Computed values

ReMo3TaS10 [Cm], 2D sheet, 2 layers; vdW-DF-cx (remark: doubtful); electron affinity: 4.80 eV
SnHfO4, slab model of the (001) surface, about 10 Å thick (on the ordered crystal's own axes), with Se for the outermost O; PBEsol; electron affinity: 6.12 eV
NbFr2SeBr5 [I4mm], (100)-oriented surface, 3.8 Å film; HSE12; electron affinity: 3.84 eV
AlGaNSb [Cc], (010)-oriented surface, 7.5 Å film; LDA; electron affinity: 4.14 eV
AgYS2 [P2/m], (100)-oriented surface, 19.4 Å film; LDA; electron affinity: 3.50 eV
titanium(II) chloride [R3m], 2D sheet, 4 layers; r2SCAN+D3(BJ) (remark: doubtful); electron affinity: 3.47 eV
Ba2GaSnAs [P21/m], (010) surface, 4.6 Å film; HSE12; electron affinity: 2.16 eV
Sn3TeSeS4, 2D sheet; LDA (remark: doubtful); electron affinity: 5.24 eV
AlZnPS [R3m], (11-20)-oriented surface, 5.7 Å film; HSE06; electron affinity: 4.19 eV
WSTe, 2D sheet; r2SCAN+rVV10 (remark: doubtful); electron affinity: 4.56 eV
SrGeN2 [I-42d], (110)-oriented surface, 4.0 Å film; HSE06; electron affinity: 1.83 eV
NbMoVS6 [Cm], 2D sheet, 1 layer; rVV10; electron affinity: 5.96 eV